DFT results

compound; symmetry; case; method; lattice thermal conductivity in r2SCAN at 300 K in the worst direction [W/(m K)]; ratio of the best direction's lattice thermal conductivity to the worst's at 300 K by the Boltzmann equation in r2SCAN; mean width of the phonons, as a share of their frequency, at 300 K by the Boltzmann equation in r2SCAN [%]; share of the lattice thermal conductivity that is tunnelling between modes at 300 K by the Boltzmann equation in r2SCAN [%]
CaAl2O4; P21; temperature: 300; Boltzmann equation in r2SCAN; 2.47; 1.22; 2.49; 25.99